DFT results

With DFT-r2SCAN, we obtain for orthorhombic CuNb2O6 a density of 5.64 g/cm³, a ΔE vs. competing phases of 6 meV per atom and an E_coh of 6.17 eV per atom. In experiments on CuNb2O6 (phase not stated), the density is 5.6 g/cm³.
Calculations on the (211) facet of orthorhombic Mo2 Ni1 Ru1 [Pmmn] (no spin) with DFT-r2SCAN yield a surface energy per unit area of 2.82 J m⁻².
With r²SCAN, from the Fermi surface, we obtain for WIr2 [Pnma] a ⟨ħω_p⟩ of 2.85 eV.
With DFT-r2SCAN, we obtain for the (001) facet of tetragonal O5 Ta2 [I4/m] a surface energy per unit area of 0.92 J m⁻².
With DFT-r2SCAN, we obtain for NaRuO3 [R-3] a bulk elastic modulus of 89 GPa.
With DFT-r2SCAN, we obtain for the (100) facet of monoclinic Ca6 Hf1 O32 Sc15 Th2 [Pm] a surface energy per unit area of 1.03 J m⁻².
Calculations on rhombohedral Be1 F6 Ni1 [R-3] with r²SCAN+rVV10 yield a density of 4.19 g/cm³, a ΔE vs. competing phases of 52 meV per atom and an E_coh of 4.04 eV per atom.
Calculations on trigonal Nb2 S6 Ti1 [P-3m1] with r²SCAN+rVV10 yield a density of 4.05 g/cm³, a ΔE vs. competing phases of 3 meV per atom, an E_coh of 5.42 eV per atom and a Fermi-level density of states of 0.11 per eV per atom.